Q: What does DFT-r2SCAN give for AuBe5-type Ni5Hf?
A: The calculated density is 10.85 g/cc, the energy relative to competing phases is 19 meV per atom, the E_coh is 5.25 eV atom⁻¹ and the DOS at the Fermi level is 0.70 per eV per atom.

Task: estimate the DFT-HSE06 result for AuSr2Sb in Fm-3m.
Answer: calculated electronic band gap 0.8 eV

Q: What does the RPA on the bulk modulus (on r²SCAN's orbitals) give for Ni4Y3As4 in Immm?
A: The B_0 (RPA) is 133.3 GPa.

Task: estimate the DFT-r2SCAN result for In3Ru in P42/mnm.
Answer: total magnetic moment per atom 0.0 μB per atom

Q: What does DFT-r2SCAN give for AlMnHf in Cmcm?
A: The volume per atom is 17 A^3/atom.

Q: What does DD-r²SCANH with spin-orbit coupling give for GaMgAgSe3 in Cm?
A: The calculated electronic band gap is 1.6 eV.

Q: What does derived from the RPA on the spins' coupling (on r²SCAN+U's orbitals) give for CoBa3O5 in I4/mcm (remark: too small to rank the orders)?
A: The E_FM − E_AFM for the lowest antiparallel configuration (RPA) is 0.0 meV per magnetic atom.

Task: estimate the r²SCAN+U result for the (100) surface of Ni2GeO4 in Fd-3m (remark: may be polar).
Answer: E_surf 1.7 J/m²